Formula, Space group, System, Theory, Remark, Result
Ru, "P63/mmc, No. 194", "[-12-10]-oriented step edge, as found on vicinal surfaces inclined toward (0001), on the (10-11) face, unreconstructed, terrace ending in a close pair of planes, one layer high, from the vicinal (20-23) surface with terraces 10.8 Å wide, second lowest-energy edge termination in PBEsol, whose least coordinated atom is Ru with 7 neighbours", RPBE on rescaled PBEsol geometries, such dipoles came out smaller than the few measured ones, step dipole moment per repeat unit (positive when it reduces the work function) 0.185 D
splitting of AlH(CH3)* into AlH* + CH3* on the mixed aluminum/cobalt-terminated CoAl(110) surface, -, -, rev-vdW-DF2, this method puts whole depositions too far uphill, ΔEr (each adsorbed species calculated separately) 0.65 eV
gas-phase reaction SnH2(C2H4) → SnH2 + C2H4, -, -, PBE0-D3(BJ), -, "r_min(Sn–C), leaving ligand, reactant 2.502 Å; d_max(Sn-C) to the leaving ligand in the reactant 2.699 Å; total Wiberg-Mayer bond index to the leaving ligand 0.71; q_Bader(leaving ligand) in the reactant 0.00 e; vertical electronic dissociation energy (unrelaxed fragments) 80 kJ/mol"
"initially bare amorphous HfO2, after replacing 0.8 O per nm² by 2 Cl each", -, "reaction O(surface) + 2 HCl(g) → 2 Cl(surface) + H2O(g), 1.20 nm² cell", rev-vdW-DF2//r2SCAN+rVV10, not checked against measurements; one patch of a glass that a learned potential made, mean energy change of the reaction on going from zero to this coverage -2.51 eV